Calculated properties

1. TaWSi2C4 (P3m1): PET-OMAD-S (machine-learned potential) VRH shear modulus G 83.49 GPa, Young's modulus E in the Hill approximation 222.3 GPa, C11 353.8 GPa, C12 126.4 GPa, C13 147.4 GPa, C33 441.2 GPa
2. Ag1 Al1 Se4 Si1 (I-4, tetragonal): PET-MAD-S 1.6+D3(BJ) (machine-learned potential) VRH shear modulus G 21.12 GPa, Young's modulus E in the Hill approximation 53.95 GPa, C11 57.48 GPa, C12 24.49 GPa, C13 35.25 GPa, C33 61.46 GPa
3. B6 Mo1 Ta3 W2 (C2, monoclinic): PET-OMat-S (machine-learned potential) VRH shear modulus G 192.0 GPa, Young's modulus E in the Hill approximation 473.2 GPa, highest Γ-point phonon frequency of the simulation cell 659.5 cm^-1, formation energy referenced to the Amm2 phases of TaMoB₂ and TaWB₂ -1.972 meV per atom, polycrystalline Poisson's ratio ν (Hill average) 0.232, longitudinal sound speed in the polycrystalline material 6.358 km s⁻¹
4. H1 Te1 Y1 (C2/m, monoclinic): rVV10 VRH shear modulus G 5.45 GPa, Young's modulus E in the Hill approximation 13.81 GPa, polycrystalline Poisson's ratio ν (Hill average) 0.268
5. CaV2PdO8 (P-3): PET-MAD-S 1.6 (machine-learned potential) VRH shear modulus G 33.22 GPa, Young's modulus E in the Hill approximation 80.68 GPa, C11 69.67 GPa, C12 12.28 GPa, C13 48.04 GPa, C33 129.0 GPa
6. Al1 Ca1 Cu1 Y1 (F-43m, cubic): PET-OMat-S (machine-learned potential) VRH shear modulus G 25.88 GPa, Young's modulus E in the Hill approximation 66.74 GPa, C11 70.82 GPa, C12 43.80 GPa, C44 39.92 GPa, polycrystalline Poisson's ratio ν (Hill average) 0.289
7. Al2 Co3 Ga1 (P-3m1, trigonal): PET-OMAD-S (machine-learned potential) VRH shear modulus G 97.15 GPa, Young's modulus E in the Hill approximation 247.3 GPa, highest Γ-point phonon frequency of the simulation cell 358.0 cm^-1, formation energy referenced to the Pm-3m phases of CoAl and CoGa -3.172 meV per atom, polycrystalline Poisson's ratio ν (Hill average) 0.273, longitudinal sound speed in the polycrystalline material 6.500 km s⁻¹
8. ordered K₁.₅Rb₀.₅GeAs₂ (Cm, monoclinic): PET-MAD-S 1.6 (machine-learned potential) VRH shear modulus G 10.52 GPa, Young's modulus E in the Hill approximation 27.12 GPa, highest Γ-point phonon frequency of the simulation cell 271.1 cm^-1, formation energy referenced to the Ibam phases of Rb₂GeAs₂ and K₂GeAs₂ 2.452 meV per atom, polycrystalline Poisson's ratio ν (Hill average) 0.288, longitudinal sound speed in the polycrystalline material 3.234 km s⁻¹
9. Ba2 Mg2 O1 P2 (I4/mmm, tetragonal): PBEsol VRH shear modulus G 33.67 GPa, Young's modulus E in the Hill approximation 81.30 GPa, C11 108.3 GPa, C12 43.44 GPa, C13 17.82 GPa
10. Co1 Mn4 Pd1 Ti6 (I4/mmm, tetragonal): PET-OMat-S (machine-learned potential) VRH shear modulus G 59.82 GPa, Young's modulus E in the Hill approximation 160.5 GPa, C11 248.6 GPa, C12 146.7 GPa, C13 110.9 GPa, C33 287.7 GPa
11. SnGe3Si8 (P3m1): PBEsol VRH shear modulus G 49.01 GPa, Young's modulus E in the Hill approximation 122.1 GPa, C11 147.8 GPa, C12 50.32 GPa, C13 38.52 GPa, C33 168.6 GPa
12. Ir1 Mo2 Rh1 (Pmmm, orthorhombic): PET-OMAD-S (machine-learned potential) VRH shear modulus G 153.6 GPa, Young's modulus E in the Hill approximation 388.7 GPa, polycrystalline Poisson's ratio ν (Hill average) 0.266, longitudinal sound speed in the polycrystalline material 5.854 km s⁻¹, polycrystalline shear wave velocity 3.307 km s⁻¹, Debye temperature from elastic wave velocities 450.1 K
13. Ag4 Ca1 Sb2 (R-3m, rhombohedral): PET-OMAD-S (machine-learned potential) VRH shear modulus G 16.46 GPa, Young's modulus E in the Hill approximation 45.34 GPa, C11 122.0 GPa, C12 58.80 GPa, C13 32.86 GPa, C33 80.80 GPa
14. MgHgTe2 (Pmn21): BLYP VRH shear modulus G 12.27 GPa, Young's modulus E in the Hill approximation 32.17 GPa, polycrystalline Poisson's ratio ν (Hill average) 0.311, longitudinal sound speed in the polycrystalline material 2.917 km s⁻¹, polycrystalline shear wave velocity 1.528 km s⁻¹
15. Al6 Co1 Pd4 Ru1 (I4/mmm, tetragonal): HSE06 VRH shear modulus G 83.81 GPa, Young's modulus E in the Hill approximation 217.1 GPa, polycrystalline Poisson's ratio ν (Hill average) 0.295, longitudinal sound speed in the polycrystalline material 6.146 km s⁻¹, polycrystalline shear wave velocity 3.313 km s⁻¹, Debye temperature from elastic wave velocities 461.9 K
16. V1 W2 (P-3m1, trigonal): PET-OMat-S (machine-learned potential) VRH shear modulus G 93.22 GPa, Young's modulus E in the Hill approximation 249.6 GPa, C11 374.7 GPa, C12 190.8 GPa, C13 203.8 GPa, C33 373.8 GPa
17. Cu1 La1 Y2 (P4mm, tetragonal): SevenNet-l3i5 (machine-learned potential) VRH shear modulus G 14.31 GPa, Young's modulus E in the Hill approximation 38.67 GPa, C11 67.34 GPa, C12 29.64 GPa, C13 34.00 GPa, C33 59.02 GPa
18. In5 N1 P4 (I-4, tetragonal): PET-OMAD-S (machine-learned potential) VRH shear modulus G 33.01 GPa, Young's modulus E in the Hill approximation 86.25 GPa, C11 110.3 GPa, C12 51.25 GPa, C13 60.37 GPa, C33 103.3 GPa
19. Al1 Ba2 O6 V1 (Fm-3m, cubic): PET-MAD-S 1.6 (machine-learned potential) VRH shear modulus G 117.1 GPa, Young's modulus E in the Hill approximation 287.7 GPa, C11 277.5 GPa, C12 126.3 GPa, C44 157.0 GPa, polycrystalline Poisson's ratio ν (Hill average) 0.229
20. K2CaCdSb2 (P-4m2): PET-OMat-S (machine-learned potential) VRH shear modulus G 11.82 GPa, Young's modulus E in the Hill approximation 29.71 GPa, C11 41.98 GPa, C12 8.46 GPa, C13 12.36 GPa, C33 33.04 GPa
21. Bi1 S2 Sc1 (P1, triclinic): PBEsol VRH shear modulus G 18.00 GPa, Young's modulus E in the Hill approximation 47.41 GPa, polycrystalline Poisson's ratio ν (Hill average) 0.317, longitudinal sound speed in the polycrystalline material 3.523 km s⁻¹, polycrystalline shear wave velocity 1.823 km s⁻¹, Debye temperature from elastic wave velocities 209.5 K
22. YVN2 (P63/mmc): PBEsol VRH shear modulus G 152.7 GPa, Young's modulus E in the Hill approximation 377.0 GPa, C11 406.3 GPa, C12 134.9 GPa, C13 128.6 GPa, C33 545.9 GPa
23. Sc2Ga2AlN5 (R3m): MACE-MPA-0 (machine-learned potential) VRH shear modulus G 105.1 GPa, Young's modulus E in the Hill approximation 271.1 GPa, C11 413.0 GPa, C12 151.1 GPa, C13 95.76 GPa, C33 423.3 GPa
24. Ca1 Cu1 Ga1 Sr1 (R3m, rhombohedral): SevenNet-l3i5 (machine-learned potential) VRH shear modulus G 9.86 GPa, Young's modulus E in the Hill approximation 26.24 GPa, C11 48.51 GPa, C12 18.46 GPa, C13 17.13 GPa, C33 33.71 GPa
25. C2FNO (P-1): rVV10 VRH shear modulus G 3.19 GPa, Young's modulus E in the Hill approximation 8.43 GPa, polycrystalline Poisson's ratio ν (Hill average) 0.321
26. Ag2 Al2 O1 S3 (Pc, monoclinic): MACE-MPA-0 (machine-learned potential) VRH shear modulus G 14.09 GPa, Young's modulus E in the Hill approximation 37.97 GPa, highest Γ-point phonon frequency of the simulation cell 912.2 cm^-1, formation energy referenced to the Pna21 phases of AgAlO₂ and AgAlS₂ 15.45 meV per atom, polycrystalline Poisson's ratio ν (Hill average) 0.347, longitudinal sound speed in the polycrystalline material 3.981 km s⁻¹
27. Ag1 Cu2 Ni1 (P2/m, monoclinic): EAM (force field) VRH shear modulus G 22.72 GPa, Young's modulus E in the Hill approximation 63.93 GPa, polycrystalline Poisson's ratio ν (Hill average) 0.407, longitudinal sound speed in the polycrystalline material 3.978 km s⁻¹, polycrystalline shear wave velocity 1.577 km s⁻¹, Debye temperature from elastic wave velocities 224.3 K
28. H6 Ir1 K2 Na1 (Fm-3m, cubic): LDA VRH shear modulus G 23.51 GPa, Young's modulus E in the Hill approximation 58.17 GPa, C11 61.48 GPa, C12 24.60 GPa, C44 27.66 GPa, polycrystalline Poisson's ratio ν (Hill average) 0.237
29. ordered Ta₀.₇₅Nb₀.₂₅W (P4/mmm, tetragonal): PET-OMAD-S (machine-learned potential) VRH shear modulus G 59.94 GPa, Young's modulus E in the Hill approximation 165.3 GPa, C11 307.5 GPa, C12 188.9 GPa, C13 188.8 GPa, C33 309.1 GPa
30. Ag1 Al3 Y4 (I4/mmm, tetragonal): PET-OMat-S (machine-learned potential) VRH shear modulus G 24.19 GPa, Young's modulus E in the Hill approximation 64.37 GPa, C11 119.5 GPa, C12 9.46 GPa, C13 60.77 GPa, C33 68.41 GPa
31. La2NiZnC (P4/mmm): PET-OMat-S (machine-learned potential) VRH shear modulus G 36.15 GPa, Young's modulus E in the Hill approximation 94.26 GPa, C11 143.9 GPa, C12 41.46 GPa, C13 33.72 GPa, C33 224.7 GPa
32. Pb3SnTe4 (C2/m): PET-MAD-S 1.6 (machine-learned potential) VRH shear modulus G 20.49 GPa, Young's modulus E in the Hill approximation 52.22 GPa, polycrystalline Poisson's ratio ν (Hill average) 0.275, longitudinal sound speed in the polycrystalline material 2.959 km s⁻¹, polycrystalline shear wave velocity 1.650 km s⁻¹, Debye temperature from elastic wave velocities 168.0 K